Calculations on Sc4BBi2 (#139) with r²SCAN yield a formation energy of -0.7 eV/atom.

Calculations on SrCu5As3 (#63) with r²SCAN yield a mean interband ε2 from 800 to 2500 nm of 22.

With r2SCAN+U+rVV10, we obtain for Cs4FeO3 (#2) a shear modulus of 9.7 GPa, a Young's modulus of 26.1 GPa, a Poisson ratio of 0.35, a density of 5.10 g/cm³, a hydrostatic bulk modulus of 29.2 GPa and a universal anisotropy index of 1.2.

Calculations on NaBNH5 (#61) with r2SCAN+rVV10 shifted to the HSE06 gap yield a refractive index at long wavelengths of 1.55, an electronic permittivity of 2.41, a refractive index at 589 nm of 1.57, a birefringence at long wavelengths of 0.013, a birefringence at 589 nm of 0.016 and a Abbe number of 49.

Calculations on Nb2Co3Ir3 (#6) with r²SCAN yield a magnetic moment of 0.0 μB/atom.

With r2SCAN+U, we obtain for NaCu(SO4)F (#15) a magnetic moment of 0.0 μB/atom.

Calculations on C4H14Cl2N2OV (#15) with r2SCAN+rVV10 yield a magnetisation of 0.050 T.

With r²SCAN, we obtain for EuNi2As2 (#139) a colour CIELAB (L*) of 77, a colour CIELAB (a*) of -5, a colour CIELAB (b*) of 22 and a colour CIELAB (C*) of 22.